{"formula": "gaseous AlH3(N(CH3)3)", "case": "10 Pa in 100 Pa N2", "xc": "unimolecular rate theory on PBE0-D3(BJ)", "remark": "the same calculation in ωB97M-V missed its lab check on main-group rates", "log10 of the upper limit to the total single-step unimolecular decomposition rate in s⁻¹ at 100 °C": -1.3, "log10 of the upper limit to the total single-step unimolecular decomposition rate in s⁻¹ at 200 °C": 2.3, "log10 of the upper limit to the total single-step unimolecular decomposition rate in s⁻¹ at 300 °C": 4.2, "log10 of the upper limit to the total single-step unimolecular decomposition rate in s⁻¹ at 400 °C": 5.3, "temperature where the upper bound to the summed rate of one-step unimolecular decomposition pathways equals 0.01 s⁻¹ [°C]": 85}
{"formula": "AlEt3 adsorbed on Ge(100)-(2×1), with one Cl on each dimer atom", "case": "coverage 0.78 per nm², reacted: split into AlC4H10Cl (with Cl from the surface, on Cl) and C2H5 (on Ge), 1 Al-C bond opened", "xc": "rev-vdW-DF2//r²SCAN+rVV10", "remark": "not checked against measurements; counts from the monomer, though the vapour can be largely dimers; other products may be lower", "ΔE_ads, reactive, from the gas phase (exothermic < 0) [eV]": -1.88}
{"formula": "the gas-phase reaction Hf(iBu)(OMe)3 → HfH(OMe)3 + Me2C=CH2", "xc": "CCSD(T)//PBE0-D3(BJ)", "remark": "not checked against measurements", "ΔH‡ (298 K), one step [kJ/mol]": 136.1}
{"formula": "a-InGaZnO4 at a low density of 5.53 g/cm³", "case": "O atom (neighbours Ga at 1.82 Å (which has 4 O), Zn at 1.89 Å (4 O), Zn at 1.90 Å (5 O)), defect-free, melt-quenched sample 6", "xc": "r2SCAN", "remark": "not checked against measurements; a learned potential made the glass", "O 1s BE shift (initial state only) vs. mean O BE of the defect-free film [eV]": -0.42}
{"formula": "aqueous conversion of [Ni(NO3)(H2O)5]⁺ (octahedral, triplet, ligand bound by 1 O) to [Ni(NO3)(H2O)4]⁺ (octahedral, triplet, ligand bound by 2 O)", "case": "balanced by liquid water; ligand, in any protonation state: nitrate", "xc": "LC-ωPBE-D3(BJ)/SMD//B3LYP-D4 with no outer waters", "remark": "not checked against measurements", "standard free energy change ΔG° at 25 °C [kJ/mol]": 7.0}
{"formula": "gas-phase negative ion formation via e⁻ + CoOBr2 → CoOBr⁻ + Br", "xc": "ωB97M-V//ωB97X-D3(BJ)", "remark": "not checked against measurements; unsure, as CCSD(T) disagrees", "thermochemical reaction threshold ΔE(0 K) [eV]": -1.96}
{"formula": "isolated Cl adatom on the bare TiN(100) surface", "xc": "transition-state theory on r²SCAN+rVV10", "remark": "this method missed its lab check on barriers; the program warned about an electronic state", "Γ_hop per path in the easiest direction at 25 °C [s⁻¹]": 4e+06, "Γ_hop per path in the easiest direction at 100 °C [s⁻¹]": 5.6e+07, "Γ_hop per path in the easiest direction at 250 °C [s⁻¹]": 1.2e+09, "Γ_hop per path in the easiest direction at 400 °C [s⁻¹]": 6.2e+09}
{"formula": "gas-phase reaction Zn(C2H5)Br → Zn(C2H5) + Br", "xc": "RPBE//PBE0-D3(BJ)", "remark": "not checked against measurements", "enthalpy of reaction at 298 K [kJ/mol]": 359.2}